DFT results

Within LAK on r2SCAN geometries, a Ga atom (neighbours O at 1.79, 1.85 and 1.88 Å; H at 1.58 Å; nearest metal Zn at 2.93 Å; 1.58 Å from the defect) at an O vacancy holding one H (charge -1; as H on metal; the missing O was bonded to 2 In and 2 Ga; nearest metals Ga at 2.1 Å, In at 2.4 Å, Ga at 2.4 Å, In at 2.8 Å and In at 3.2 Å) in amorphous InGaZnO4 (cooled at 270 K/ps) (remark: such values missed their lab check; a learned potential made the glass; it may ionize in a larger cell; metals trap two of the electrons, and in HSE06 such forms are almost never as stable as charge +1; includes a lasting rearrangement of the glass; the sign means little, as η is near 1) is found to have a ⁷¹Ga quadrupolar coupling constant C_Q of 23.1 MHz and a quadrupolar asymmetry parameter ηQ of 0.98.
A Ga atom (bonded to 4 O; 2.43 Å from the defect) at interstitial H (charge -1; as H on metal; nearest metals Zn at 1.6 Å, In at 2.1 Å, Ga at 2.4 Å, Ga at 3.1 Å and Ga at 3.2 Å) in amorphous mixed oxide of indium, gallium and zinc in the atomic proportions 1:3:2 was studied in HSE06 on r2SCAN geometries (remark: such values missed their lab check; a learned potential made the glass; usually not the lowest form at this charge; includes a lasting rearrangement of the glass), where its ⁷¹Ga quadrupolar coupling constant C_Q equals -11.9 MHz.
A Ga atom (bonded to 4 O at 1.81 to 1.86 Å) (the lower in coupling of 2 such) in amorphous Ga2O3 (defect-free, quenched sample 4) was studied in r2SCAN meta-GGA (remark: such values missed their lab check; a learned potential made the glass), where its ⁷¹Ga quadrupolar coupling constant C_Q equals 7.5 MHz and its quadrupolar asymmetry parameter ηQ equals 0.84.
Within HSE06 on r2SCAN geometries, a Ga atom (bonded to 5 O; 3.59 Å from the defect) at an O vacancy holding one H (charge -1; as H on metal; the missing O was bonded to 2 In, 1 Ga and 1 Zn; nearest metals Zn at 1.8 Å, In at 1.8 Å, Zn at 2.5 Å, In at 2.7 Å and In at 3.5 Å) in amorphous In-Ga-Zn oxide (In:Ga:Zn = 4:1:1) (remark: such values missed their lab check; a learned potential made the glass; it may ionize in a larger cell; metals trap two of the electrons, and in HSE06 such forms are almost never as stable as charge +1) is found to have a ⁷¹Ga quadrupolar coupling constant C_Q of 16.1 MHz.
Within LAK on r2SCAN geometries, a Ga atom (bonded to 4 O; 2.52 Å from the defect) at interstitial H (charge -1; as a hydroxyl; nearest metals Zn at 2.4 Å, Ga at 2.5 Å, Zn at 2.6 Å, Ga at 2.7 Å and Zn at 2.7 Å) in amorphous mixed oxide of indium, gallium and zinc in the atomic proportions 1:2:1 (remark: such values missed their lab check; a learned potential made the glass; it may ionize in a larger cell; metals trap two of the electrons, and in HSE06 such forms are almost never as stable as charge +1) is found to have a ⁷¹Ga quadrupolar coupling constant C_Q of 20.9 MHz.